Within r2SCAN-D4/SMD//B3LYP-D4, the aqueous cleavage of the Si-O bond of Si(OSiH3)F2-OSiH3 (a cluster model of SiO2) by HF with H3PO4 (3 further explicit waters, etchant at 1 mol/L, its parts already together, associative path) (remark: this method missed its lab check) is found to have a G_rel of the reactant complex (RC) at 25 °C, with the infinitely separated reactants set to zero of 33.8 kJ/mol, a Gibbs free energy of the first transition state (Si-F bond formation) relative to the separated reactants at 25 °C of 47.2 kJ/mol, a free energy of intermediate 1 (adduct) at 25 °C with respect to the separated reactants of 19.1 kJ/mol, a Gibbs free energy change from the separated reactants to the second intermediate, an adduct, at 25 °C of 33.0 kJ/mol, a Gibbs energy ΔG of the Si–O bond-breaking transition state TS3 at 25 °C referenced to infinitely separated reactants of 43.9 kJ/mol and a ΔG(separated reactants → product complex) at 25 °C of 27.0 kJ/mol.
the second intermediate in the aqueous cleavage of the Si-Si bond of Si(SiH3)(OH)2-SiH3 (a cluster model of silicon) by F⁻ with NH4⁺ (3 further explicit waters, etchant at 1 mol/L, its parts already together, associative path; at this point: with the bond broken and a new group on the center) was studied in B3LYP-D4/C-PCM, where its Si(central)–Si(leaving) bond length equals 4.131 Å, its new Si–F bond length equals 1.632 Å and its entering group–reaction centre–leaving group bond angle equals 128 deg.